Formula	Symmetry	System	Theory	Calculated band-gap energy [eV]	expt.
chalcostibite CuSbS2	Pnma	(010) surface, 7.7 Å film	PBE	0.7	CuSbS2 (Pnma): optical gap = 1.5 eV (surface oxidised to antimony oxide, optical measurements)